Computed values

chalcopyrite ZnSiAs2 in I-42d, Ga on Si's site / a hydrogen-like model (on r2SCAN's band mass) (remark: a hydrogen-like estimate) / acceptor level above the VBM 0.03 eV / depth ΔE of the deepest defect level from the closer of Ec and Ev 0.03 eV
InGa7O12 in P-1, Hg on In's site / r2SCAN, against HSE06's band edges / acceptor level above the VBM 1.82 eV / depth ΔE of the deepest defect level from the closer of Ec and Ev 1.82 eV